Task: estimate the PBEsol result for gallium-I (+2% uniaxial deformation along [010]).
Answer: avg. transverse strain ε<sub>T</sub> -0.446 %

Task: estimate the PBE result for trigonal PbGe<sub>7</sub> [P3m1] (+1% uniaxial deformation along [0001]).
Answer: avg. transverse strain ε<sub>T</sub> -0.158 %

Q: What does PBEsol give for trigonal AlGa<sub>2</sub>P<sub>3</sub> [P3m1] (+2% uniaxial deformation along [0001])?
A: The avg. transverse strain ε<sub>T</sub> is -0.376 %.

Q: What does PBE give for rhombohedral Ge<sub>3</sub>Si<sub>3</sub>N<sub>8</sub> [R3] (+0.75% uniaxial deformation along [0001])?
A: The avg. transverse strain ε<sub>T</sub> is -0.142 %.

Task: estimate the PBE+D3(BJ) result for hexagonal WNbS<sub>4</sub> [P-6m2] (-1% uniaxial deformation along [11-20]).
Answer: avg. transverse strain ε<sub>T</sub> 0.167 %

Q: What does PBEsol give for IrCu7 [P4/mmm] (+0.75% uniaxial strain along [110])?
A: The avg. transverse strain ε<sub>T</sub> is -0.273 %.

Task: estimate the r2SCAN result for trigonal VTiZrN<sub>3</sub> [P3m1] (-0.8% uniaxial deformation along [1-100]).
Answer: avg. transverse strain ε<sub>T</sub> 0.210 %

Q: What does PBEsol give for ZrTiO4 [I-4m2] (+0.5% uniaxial strain along [110])?
A: The avg. transverse strain ε<sub>T</sub> is -0.209 %.

Q: What does PBE give for trigonal Al<sub>2</sub>GaYN<sub>4</sub> [P3m1] (-1% uniaxial deformation along [0001])?
A: The avg. transverse strain ε<sub>T</sub> is 0.268 %.

Task: estimate the LDA result for Zn2AsBr [R3m] (+1.5% uniaxial strain along [11-20]).
Answer: avg. transverse strain ε<sub>T</sub> -0.520 %

Q: What does PBEsol give for Li2MnTa3O8 [R3m] (+2% uniaxial strain along [0001])?
A: The avg. transverse strain ε<sub>T</sub> is -0.471 %.

Task: estimate the PBE result for rhombohedral Ga<sub>7</sub>P<sub>4</sub>As<sub>2</sub>Sb [R3m] (+0.75% uniaxial deformation along [0001]).
Answer: avg. transverse strain ε<sub>T</sub> -0.133 %

Q: What does PBE+D3(BJ) give for trigonal MoW<sub>2</sub>TiS<sub>8</sub> [P3m1] (-1.5% uniaxial deformation along [11-20])?
A: The avg. transverse strain ε<sub>T</sub> is 0.281 %.

Q: What does r2SCAN+D3(BJ) give for tetragonal ZnMgCl<sub>4</sub> [P-4m2] (-2% uniaxial deformation along [110])?
A: The avg. transverse strain ε<sub>T</sub> is 0.902 %.

Task: estimate the PBEsol result for BaHg2As2 [I4/mmm] (+2.4% uniaxial strain along [110]).
Answer: avg. transverse strain ε<sub>T</sub> -0.748 %

Task: estimate the PBE result for CdInAlO4 [R3m] (-2% uniaxial strain along [0001]).
Answer: avg. transverse strain ε<sub>T</sub> 0.790 %